First-principles data

Al(Me-amd)(CH3)2 adsorbed on Al-terminated Ni2Al3(10-11), Me-amd: N,N'-dimethylacetamidinate
functional: r²SCAN+rVV10//rev-vdW-DF2
remark: the same calculation in rev-vdW-DF2 missed its lab check on binding energies
harmonic free energy of adsorption at 10 Pa (200 °C): -0.72 eV
harmonic free energy of adsorption at 10 Pa (300 °C): -0.37 eV
harmonic free energy of adsorption at 10 Pa (400 °C): -0.02 eV

CH3F adsorbed on Hf/N-terminated HfN(100)
functional: r²SCAN+rVV10//rev-vdW-DF2
remark: the same calculation in rev-vdW-DF2 missed its lab check on binding energies
harmonic free energy of adsorption at 10 Pa (200 °C): 0.47 eV
harmonic free energy of adsorption at 10 Pa (300 °C): 0.68 eV
harmonic free energy of adsorption at 10 Pa (400 °C): 0.88 eV